Computed values

| Crystal | Space group | Functional | Result |
|---|---|---|---|
| Mn4Co8GeSi3 | R-3m | r2SCAN | average QTAIM charge of Mn 0.61 e; average QTAIM charge of Co -0.35 e; average QTAIM charge of Ge -0.08 e; average QTAIM charge of Si 0.13 e |
| hafnium mononitride | P6₃/mmc | r2SCAN | absorption cross section per particle volume (C_abs/V) for a small sphere immersed in water, 400 to 700 nm 25 μm²/μm³; absorption cross section per particle volume (C_abs/V) for a small sphere immersed in water, 700 to 1350 nm 2.7 μm²/μm³ |